Computed values

We ran transition-state theory with Eckart tunneling on PW6B95-D3(BJ)//ωB97X-D3(BJ) on the gas-phase protolysis SiI2(CH3)2 + HI → SiI3CH3 + CH4 (remark: the same calculation in ωB97M-V missed its lab check on rates) and found that its log₁₀ of the rate coefficient in cm³ molecule⁻¹ s⁻¹ at 100 °C in the high-pressure limit is -38.6, its log₁₀ of the rate coefficient in cm³ molecule⁻¹ s⁻¹ at 200 °C in the high-pressure limit is -33.3, its log₁₀ of the rate coefficient in cm³ molecule⁻¹ s⁻¹ at 300 °C in the high-pressure limit is -29.8 and its log₁₀ of the rate coefficient in cm³ molecule⁻¹ s⁻¹ at 400 °C in the high-pressure limit is -27.4.
We ran r2SCAN+rVV10//rev-vdW-DF2 on the bond-breaking step N₂H₄* → NH₂NH* + H* on iodine-precovered molybdenum (321), 6.3 I nm⁻² (slab area 1.11 × 10⁻¹⁴ cm² per cell) (remark: the same calculation in rev-vdW-DF2 missed its lab check on clean surfaces' barriers; the barrier may be too high, as the path starts above the reactants' lowest state; any barrier to entering the layer is left out) and found that its energy of the activated complex relative to the reactant in the gas phase is -1.00 eV.
We ran ωB97M-V//ωB97X-D3(BJ) on an intermediate of the gas-phase addition Ta((CH3)3CN)(N(CH3)2)3 + SiH2Cl2 → Ta(SiH2ClNC(CH3)3)(N(CH3)2)3Cl (singlet, with both the old and the new bonds) (remark: not checked against measurements) and found that its ΔH_298 with respect to the isolated reactants is -11.6 kJ/mol.
We ran HSE06 ΔSCF on a Si atom (bonded to 4 O at 1.59 to 1.65 Å; 1.7 Å from the defect's centre; 0.3 Å into the amorphous SiO2 from the interface) at an O vacancy (charge +2; 1.9 Å into the amorphous SiO2 from the interface) in a stack of amorphous SiO₂ with an orthorhombic Hf₀.₅Zr₀.₅O₂(100) overlayer (remark: atoms' shifts narrowly missed their lab check; one small model of the interface; the alloy is an ordered stand-in; includes a wider rearrangement of the stack; atoms move off their sites; the defect has rebonded away from its first site; the frozen core made Si's shifts 12% too large in test molecules) and found that its Si 2p chemical shift relative to the same atom in the absence of the defect is -0.35 eV.
When an O atom (bonded to 1 In and 3 Zn; 2.94 Å from the defect) at an O vacancy (charge 0; the missing O was bonded to 1 Ga and 2 Zn; nearest metals Ga at 1.5 Å, Zn at 1.7 Å, Zn at 2.2 Å, Zn at 3.1 Å and Zn at 3.2 Å) in amorphous In-Ga-Zn oxide (In:Ga:Zn = 1:1:4) is calculated with LAK on r2SCAN geometries (remark: such values missed their lab check; a learned potential made the glass), the electric quadrupole coupling constant C_Q of the O-17 nucleus is -1.85 MHz.
We ran r2SCAN on a Zn atom (bonded to 4 O; 3.28 Å from the defect) at an O vacancy with one H 2.6 Å away (charge -1; as H on metal; the missing O was bonded to 1 Ga and 2 Zn; the metals nearest to the vacant site are Zn at 1.4 Å, Zn at 1.5 Å, Zn at 1.8 Å, Ga at 2.5 Å and Zn at 2.9 Å) in Ga-Zn-O in the amorphous phase (Ga:Zn at. ratio 1:5) (remark: not checked against measurements; a learned potential made the glass; it may ionize in a larger cell; metals trap two of the electrons, and in HSE06 such forms are almost never as stable as charge +1; without the cell's charged background, about 0.2 eV higher per unit of positive charge; with the core hole its sign may differ) and found that its ΔEB(Zn 1s, initial state) with respect to the pristine-film Zn average is -0.20 eV and its change in the atom's initial-state Zn 1s binding energy on introducing the defect is 0.04 eV.
We ran rev-vdW-DF2 on the band of the C-C stretch of CH bonded to two C and Hf (mixed with the bend of CH bonded to two C and Hf; the higher in wavenumber of 2 such; 4 modes per cell) at the reacting site after the step O-H* + HfCp2Cl2 → O-Hf(C5H5)2Cl* + HCl on α-cristobalite SiO₂(101) slab bearing 4.9 single silanols (≡Si-OH) per square nanometer of surface (computational cell 1.6 nm² in area) (remark: not checked against measurements; the product may have lower forms) and found that its infrared band strength per cell for out-of-plane polarisation is 1.2 km/mol.
When the reactant complex of the gas-phase ligand exchange Cu(dmap)2 + SiH3N(CH3)2 → Cu(N(CH3)2)(dmap) + SiH3OCH(CH2N(CH3)2)(CH3) (doublet; dmap: 1-dimethylamino-2-propoxide) is calculated with ωB97X-D3(BJ), the relative entropy at 298 K and 1 bar (vs. separated reactants) is -200.6 J/(mol K), the net Hirshfeld charge on the first reactant moiety is 0.02 e and the net spin population (α − β) on the first reactant moiety is 0.97.
We ran harmonic transition-state theory on r2SCAN+rVV10//rev-vdW-DF2 on the reaction Si3H8* → SiH3SiH2* + SiH3* on Si-terminated tetragonal MoSi2(112) precovered with 9.7 CO per nm² (1.24 nm² cell) (remark: the same calculation in rev-vdW-DF2 missed its lab check on clean surfaces' barriers; the surface itself rearranges; the layer rearranges into a lower form than its reference; the layer has a lower arrangement that the search missed; counts from the reactant's rearranged layer; may include a further rebuilding of the surface; only an estimate, as no saddle converged) and found that its log10 k_fwd (s⁻¹) at 200 °C is -16.7, its log10 k_fwd (s⁻¹) at 300 °C is -11.2 and its log10 k_fwd (s⁻¹) at 400 °C is -7.3.
When a top Cu atom (originally bonded to 3 Br) carrying 2 py (py = pyridine) on CuBr(110) (1.78 nm² cell) is calculated with r2SCAN+rVV10 (remark: the whole slab distorted, so it may not be the real surface), the atomic charge of Cu from Bader analysis is 0.59 e, the total Bader charge of the ligands is 0.16 e, the displacement of the Cu atom away from the surface is 2.01 Å, the shortest Cu–surface bond length is 2.80 Å and the number of surface bonds retained by the Cu atom is 1.
When a free-standing La₂O₃ (101̄1) thin film of 6 cation layers (hexagonal, P-3m1) (orientation referred to a 3.9 Å × 3.9 Å × 6.1 Å cell, 2×1 periodic cell, after adsorption of 3 H₂O per 55 Å² on each face) is calculated with r2SCAN+rVV10 (remark: not checked against measurements), the energy relative to bulk h-phase (P-3m1) and molecular H₂O at 0 K is -87.4 meV per cation.
We ran HSE06 on r2SCAN+rVV10 geometries on zinc-blende-type ZnS alloyed with Mg at a cation fraction of 41.7% (fully relaxed, single Zn₂₈Mg₂₀S₄₈ SQS) (remark: not checked against measurements) and found that its energy difference from the wurtzite phase, E − E_wurtzite is 4.5 meV per formula unit.
When an isolated [0001] wire in vacuum, 0.95 nm in diameter, of VSi₂ (P6₂22, hexagonal) (modeled as a periodic V₁₂Si₂₄ cell of 36 atoms) is calculated with PBEsol on rescaled r2SCAN geometries (remark: this method missed its lab check on elements' work functions), the work function Φ is 4.36 eV.
When gaseous Mg(iPr)2⁺ (doublet, cation of: diisopropylmagnesium) is calculated with ωB97X-D3(BJ), the Hirshfeld charge on Mg is 0.71 e, the least positive Hirshfeld charge on one isopropyl ligand is 0.01 e, the most positive Hirshfeld charge on one isopropyl ligand is 0.28 e, the Hirshfeld spin on Mg is -0.01, the lowest Hirshfeld spin population on one isopropyl ligand is 0.30 and the highest Hirshfeld spin population on one isopropyl ligand is 0.71.
We ran RPBE ΔSCF on r2SCAN+rVV10 geometries on an Al atom (bonded to C and 2 Cl, and to O of the surface) of intact adsorbed AlMeCl2 on 0.25 ML O(hcp)/Ru(0001)-(2×2) (areal coverage of 0.99 per square nanometer) (remark: its lab check passed, but had no case like this; its calibration, in a metal, may not carry over) and found that its Al 2p3/2 core-level binding energy relative to EF (calibrated against one experimental peak) is 74.15 eV.
When an O atom (bonded to 2 In and 1 Ga; 3.45 Å from the defect) at interstitial H (charge -1; as H on metal; nearest metals Ga at 1.5 Å, Ga at 2.8 Å, Ga at 3.0 Å, Ga at 3.3 Å and In at 3.4 Å) in In-Ga-O in the amorphous phase (In:Ga at. ratio 1:2) is calculated with r2SCAN (remark: such values missed their lab check; a learned potential made the glass; usually not the lowest form at this charge), the electric quadrupole coupling constant C_Q of the O-17 nucleus is 6.24 MHz and the ηQ is 0.31.
When a Ga atom (bonded to 5 O at 1.90 to 2.02 Å) in Ga₂O₃ with an amorphous structure (sample 6, generated by quenching, no defect introduced) is calculated with r2SCAN with semicore states (remark: such values missed their lab check; a learned potential made the glass; the sign means little, as η is near 1), the ⁷¹Ga QCC (C_Q) is -20.2 MHz.
When an O atom (bonded to 4 In; 3.01 Å from the defect) at interstitial H (charge -1; as a hydroxyl; nearest metals Ga at 2.4 Å, In at 2.5 Å, In at 2.7 Å, In at 2.7 Å and In at 2.8 Å) in amorphous In-Ga oxide (In:Ga = 2:1) is calculated with LAK on r2SCAN geometries (remark: such values missed their lab check; a learned potential made the glass; metals trap two of the electrons, and in HSE06 such forms are almost never as stable as charge +1), the electric quadrupole coupling constant C_Q of the O-17 nucleus is -1.84 MHz.
We ran binary-encounter-Bethe (BEB) theory on Hartree-Fock orbitals with an ωB97M-V threshold on gaseous SeCl(NHMe) (name: chloro(methylamido)selenium) (remark: this method missed its lab check) and found that its total electron-impact ionization cross section at the peak is 12.1 Å².
We ran HSE06 on r2SCAN+rVV10 geometries on wurtzite AlN with B on 4.17% of the cation sites and Y on 4.17% of the cation sites (stress-free, one quasi-random Al44B2Y2N48 cell) (remark: this method missed its lab check) and found that its calculated VBM–CBM gap (counting any defect levels) is 5.41 eV.
When O on As's site in Al8SbAs7 (F-43m) (an ordered alloy, on the 24g site with 4 Al neighbours at a mean 2.47 Å) is calculated with r2SCAN, the d_min(O–Al), q = +1 is 1.92 Å, the O dopant offset from the lattice site at q = +1 is 0.67 Å, the d_min(O–Al), q = -1 is 1.76 Å and the O dopant offset from the lattice site at q = -1 is 1.01 Å.
We ran transition-state theory with Eckart tunneling on ωB97M-V//ωB97X-D3(BJ) on the gas-phase ligand exchange HfCl4 + SiF4 → HfCl3F + SiClF3 (remark: not checked against measurements; part of the path wasn't followed, so the barrier may be higher) and found that its log₁₀ reaction probability per collision (100 °C, high-pressure limit) is -13.3, its log₁₀ reaction probability per collision (200 °C, high-pressure limit) is -11.4, its log₁₀ reaction probability per collision (300 °C, high-pressure limit) is -10.2 and its log₁₀ reaction probability per collision (400 °C, high-pressure limit) is -9.3.
When the transition state of the gas-phase ligand metathesis of Ti(CH₃)Cl₃ with SiCl₄ yielding TiCl₄ and SiCl₃CH₃ (S = 0 pathway) is calculated with ωB97X-D3(BJ), the unsigned imaginary frequency νi is 184 cm⁻¹, the length of the extra titanium-silicon bond connecting the two reaction partners is 2.92 Å, the MBO of the extra Ti–Si bond between the two reactants is 0.19, the length of the extra titanium-chlorine bond connecting the two reaction partners is 2.65 Å, the MBO of the extra Ti–Cl bond between the two reactants is 0.37 and the net Hirshfeld charge on the first reactant moiety is -0.12 e.
We ran r2SCAN+rVV10 on the reaction Si-H* + BEt3 → Si-BEt2* + C2H6 (ligand exchange on a hydrogen-ended surface) on H-saturated Si(100)-2×1 (two H per dimer, one on each Si) (simulation box cross-sectional area: 1.18 nm2) (remark: its k-points omit Γ, so the gap may be too wide) and found that its calculated band gap of the thin slab before the reaction step (surface states included) is 1.69 eV, its calculated band gap Eg of the thin slab with surface states at the transition-state geometry is 1.68 eV and its calculated E_gap (thin slab, incl. surface states, after reaction, any gas product removed) is 1.69 eV.